Crystal	Space group	System	Functional	Remark	Highest power factor over relaxation time (300 K) [×10¹⁰ W/(m K² s)]	Highest power factor over relaxation time (600 K) [×10¹⁰ W/(m K² s)]	Highest power factor over relaxation time (900 K) [×10¹⁰ W/(m K² s)]
Bi2AlLiRb2	No. 72	p-type conduction	r²SCAN+SOC	The undoped crystal's own electrons and holes change the coefficient by 10 μV/K or more up to 10¹⁸ per cm³ at 600 K and up to 10¹⁹ at 900 K, and the second set's often at heavier doping and lower temperature too. Those values hang on the gap, and on giving electrons and holes the same relaxation time. r2SCAN usually makes a gap too narrow. HSE06 gives these bands a gap of 0.55 eV	5.6	9.3	13